Calculated properties

1. CdHgMg3Se5 (#8): PET-OMAD-S (machine-learned potential) atomic volume 27.1 A^3/atom
2. Sr2NiH5 (#107): M11-L (remark: doubtful: a missing or small moment may come from starting with too little spin, or none) electronic DOS in a window of about ±0.4 eV centered on the Fermi energy 0.307 states/eV per atom
3. InGa2As3 (#157), S replacing As (next to 4 Ga), 1 in 18: hybrid DFT (HSE06) computed maximum gap around the Fermi energy 0.436 eV, computed gap between the highest occupied and lowest unoccupied levels 0.000 eV
4. ordered Hf3Te0.5S0.5 (#23): hybrid DFT (HSE06) electronic DOS in a window of about ±0.4 eV centered on the Fermi energy 0.516 states/eV per atom, Hf3Te–Hf3S mixing energy (I-4 endmembers as reference) 24.41 meV/atom
5. Ca2Pt2In3Sn (#8): r²SCAN+SOC electronic DOS in a window of about ±0.4 eV centered on the Fermi energy 0.346 states/eV per atom
6. triplatinum tetroxide(1 1 1) surface (#223), 8.1 Å film: HSE03 (remark: doubtful: it includes the strain energy of another functional's geometry) specific surface energy 1.82 J/m²
7. Pd2SnP(0 0 1) surface (#62), 13.6 Å film: PET-MAD-S 1.6 (machine-learned potential) specific surface energy 1.26 J/m²
8. TaIrSi (#62), Hf replacing Ta, 1 in 8: DFT (r2SCAN) cell parameter a 6.408 Å, unit cell dimension b 3.799 Å, unit-cell parameter c 7.287 Å, mean dopant-site bond length (CN = 15) 2.971 Å, per-atom volume change ΔV/V0 0.781 %